{"formula": "FrGdTe2 (francium gadolinium telluride)", "sg": "R-3m, no. 166", "xc": "r²SCAN+rVV10", "nearest neighbours (Gd–Te) [Å]": 3.13, "nearest neighbours (Fr–Te) [Å]": 3.85}
{"formula": "Ag3Au4Zn2", "sg": "C2/m", "xc": "r²SCAN", "absorption of a small sphere in water (400 to 700 nm) [μm²/μm³]": 31, "absorption of a small sphere in water (700 to 1350 nm) [μm²/μm³]": 1.1}
{"formula": "intermetallic Ba2RhAuGa", "sg": "P4/nmm, no. 129", "xc": "r²SCAN", "absorption of a small sphere in water (400 to 700 nm) [μm²/μm³]": 36, "absorption of a small sphere in water (700 to 1350 nm) [μm²/μm³]": 7.2}
{"formula": "CaPtGaSn", "sg": "C2/m", "xc": "r²SCAN", "mean Bader charge (Ca) [e]": 1.39, "mean Bader charge (Pt) [e]": -1.55, "mean Bader charge (Ga) [e]": 0.08, "mean Bader charge (Sn) [e]": 0.08}
{"formula": "intermetallic Ca2Sn2Bi", "sg": "P4/mbm, no. 127", "xc": "r²SCAN+rVV10", "bulk modulus [GPa]": 45}
{"formula": "intermetallic CrIr3", "sg": "Pmmn, no. 59", "xc": "r²SCAN", "magnetic moment [μB per atom]": 0.0}
{"formula": "TlCuSbBr6", "sg": "C2, no. 5", "xc": "r²SCAN+rVV10 shifted to the HSE06 gap", "computed onset above band gap [eV]": 0.05, "onset of direct absorption at 10 per μm [eV]": 1.73, "direct absorption at 589 nm [per μm]": 4.9, "efficiency of an ideal solar cell 0.5 μm thick by direct absorption [%]": 31.9}
{"formula": "Y5NiS4 (yttrium nickel sulfide)", "sg": "C2/m, no. 12", "xc": "r²SCAN", "electrons per atom (filled shells, Y 4d)": 2.1, "electrons per atom (filled shells, Ni 3d)": 8.9, "band centre from the Fermi level (filled shells, Ni 3d) [eV]": -2.01, "electrons per atom (filled shells, S 3p)": 4.7, "band centre from the Fermi level (filled shells, S 3p) [eV]": -5.11}
{"formula": "FeB-type thorium monosilicide", "xc": "r²SCAN", "interband ε2 (3 eV)": 15, "interband ε2 (5 eV)": 8.3}
{"formula": "intermetallic Sr2Au3Sn4Bi", "sg": "P-4m2, no. 115", "xc": "r²SCAN", "electrons per atom (filled shells, Bi 6s)": 1.8, "band centre from the Fermi level (filled shells, Bi 6s) [eV]": -11.53, "electrons per atom (filled shells, Bi 6p)": 3.3, "band centre from the Fermi level (filled shells, Bi 6p) [eV]": -4.00}
{"formula": "RaGaAtO6", "sg": "P312", "xc": "r²SCAN", "mean Bader basin volume (Ra) [Å³]": 30.3, "mean Bader basin volume (Ga) [Å³]": 7.2, "mean Bader basin volume (At) [Å³]": 11.6, "mean Bader basin volume (O) [Å³]": 16.1}
{"formula": "intermetallic Sr2LaIr9", "sg": "R-3m, no. 166", "xc": "r²SCAN", "plasma frequency [eV]": 3.01, "rms Fermi velocity [×10⁵ m/s]": 2.89, "resistivity times mean free path [×10⁻¹⁶ Ω m²]": 17.0, "lowest plasma frequency [eV]": 2.64, "highest plasma frequency [eV]": 3.17, "resistivity times mean free path along best axis [×10⁻¹⁶ Ω m²]": 15.3}